Computed values

triclinic Mo13O33 in P1, no. 1 / r2SCAN+U shifted to the HSE06 gap / principal index of refraction at λ = 589 nm with vibration direction 29° from c: 2.20 / n(589 nm) at 28° from the b axis: 2.36 / RI at 589 nm (vibration direction 12° from a): 2.38
monoclinic CuNb2As in P2_1/m, no. 11 / r2SCAN / Nb 4d contribution to N(E_F) in states per eV per Nb atom: 0.53 / Cu 3d contribution to N(E_F) in states per eV per Cu atom: 0.079 / As 4s contribution to N(E_F) in states per eV per As atom: 0.006 / As 4p contribution to N(E_F) in states per eV per As atom: 0.030
orthorhombic RhZr2Si in Amm2, no. 38 / r2SCAN / imaginary dielectric function ε_2 (interband only) at 0.5 eV: 37 / imaginary dielectric function ε_2 (interband only) at 0.75 eV: 37 / imaginary dielectric function ε_2 (interband only) at 1 eV: 39 / imaginary dielectric function ε_2 (interband only) at 1.25 eV: 38 / imaginary dielectric function ε_2 (interband only) at 1.5 eV: 33 / imaginary dielectric function ε_2 (interband only) at 2 eV: 24
cubic SnZnTi6 in Pm-3, no. 200 / r2SCAN / ⟨q_Bader⟩(Ti): 0.58 e / ⟨q_Bader⟩(Zn): -1.63 e / ⟨q_Bader⟩(Sn): -1.83 e